Calculated properties

According to r2SCAN+rVV10, a single Pd adatom on monolayer MoTe2 (unreacted with the surface) (remark: this method missed its lab check) has a binding energy relative to the free atom (positive = bound) of 2.87 eV.

At the HSE06+D3(BJ)//r2SCAN+rVV10 level, an isolated Ti adatom on clean β-Si₃N₄(0001) (reacted surface configurations included) (remark: the same calculation in r2SCAN+rVV10 missed its lab check; it reacts with the surface, and a lower structure may well be missing; the surface is metastable, as it has a lower form) shows a binding energy relative to the free atom (positive = bound) of 6.93 eV.

At the rev-vdW-DF2 level, a single Mg adatom on bare rutile TiO2(110) (unreacted with the surface) (remark: the same calculation in r2SCAN+rVV10 missed its lab check; depends on the slab's thickness) shows a binding energy relative to the free atom (positive = bound) of 2.17 eV.

At the PBEsol level, a single Ti adatom on bare C54-TiSi2(001) (reacted surface configurations included) (remark: the same calculation in r2SCAN+rVV10 missed its lab check; may include a change of the surface itself; it reacts with the surface, and a lower structure may well be missing; the thin slab distorts; the surface is metastable, as it has a lower form) shows a binding energy relative to the free atom (positive = bound) of 7.39 eV.